{"formula": "Ca₃Rh₅In", "sg": "P3̄m1, no. 164", "case": "spin-orbit: if heavy", "xc": "DFT-r2SCAN", "r2SCAN logarithmically averaged phonon energy ħω_log, with the spin-orbit coupling correction if any [meV]": 13.3, "product λ⟨ω²⟩ of EPC constant and mean square phonon frequency in r2SCAN, with any SOC correction [meV²]": 75, "thermodynamic critical field Hc at 0 K [mT]": 0}
{"formula": "NiPtO₃", "sg": "R3̄, no. 148", "case": "temperature: 300", "xc": "DFT-HSE06", "proportion of heat-carrying phonon scattering due to 4-phonon interactions at room temperature (Peierls-Boltzmann equation, HSE06 hybrid functional) [%]": 5.1, "phonon mean-free-path at a normalised accumulated thermal conductivity of 0.5 at room temperature (Peierls–Boltzmann equation, HSE06) [nm]": 118.2}
{"formula": "ScGeSbTe₄", "sg": "Pnma, no. 62", "xc": "DFT-HSE06", "calculated band gap Eg [eV]": 0.73}
{"formula": "VO2F", "sg": "Cc", "xc": "DFT-r2SCAN", "hydrostatic piezoelectric coefficient dh [pC/N]": 27.7, "maximum shear piezoelectric coefficient [pC/N]": 76.7, "maximum thickness-shear electromechanical coupling coefficient k² [%]": 39.6}
{"formula": "CaTm₅MgS₈", "sg": "Immm, no. 71", "xc": "DFT-r2SCAN", "crystallographic density Dx [g/cc]": 6.16, "signed distance to the hull of all other phases (positive above) [meV atom⁻¹]": 64, "DOS(EF) [per eV per atom]": 0.24}
{"formula": "MgWC₂", "sg": "I4̄2d, no. 122", "xc": "DFT-HSE06", "net magnetic moment μ [μB per atom]": 0.00}
{"formula": "Cs₄NiO₄", "sg": "I4̄, no. 82", "xc": "r2SCAN+U", "remark": "the magnetic order is undecided", "net magnetic moment μ [μB per atom]": 0.22}
{"formula": "(213̄1)-oriented CaNd₃Sc₄Te₈ surface", "sg": "R3m, no. 160", "xc": "DFT-r2SCAN", "surface energy [J m-2]": 0.63}
{"formula": "(0001)-oriented ZrNb₃In₂C₂ surface", "sg": "P3m1, no. 156", "xc": "DFT-r2SCAN", "surface energy [J m-2]": 1.87}
{"formula": "MnF₃", "sg": "R3̄c, no. 167", "xc": "DFT-r2SCAN", "site magnetic moment (max.) [μB]": 3.35, "magnetization [T]": 0.86, "magnetic energy difference ΔE = E_other − EFM (lowest-energy other order) [meV per magnetic atom]": 23, "measured": "MnF3 (monoclinic, C2/c): ordered moment = 4 μB (for Mn, 4.2 K)"}
{"formula": "(111)-oriented InSn surface", "sg": "P4/mmm, no. 123", "xc": "r2SCAN+rVV10", "remark": "perhaps lowered by a distortion", "surface energy [J m-2]": 0.51}
{"formula": "SiC", "sg": "R3̄m, no. 166", "xc": "DFT-r2SCAN", "net magnetic moment μ [μB per atom]": 0.00}
{"formula": "Pt₇Al₃O₆", "sg": "P3̄m1, no. 164", "xc": "DFT-r2SCAN", "net magnetic moment μ [μB per atom]": 0.00}
{"formula": "SrCaAgInAs₂H₂", "sg": "Pmna, no. 53", "xc": "DFT-r2SCAN", "calculated band gap Eg [eV]": 1.32}
{"formula": "PbNd₃Sn₃TaO₁₄", "sg": "C2/c, no. 15", "xc": "DFT-r2SCAN", "V/N [Å³ per atom]": 13.7}
{"formula": "TlDySe₂", "sg": "R3̄m, no. 166", "xc": "r2SCAN+rVV10", "heat of formation [eV atom⁻¹]": -1.60}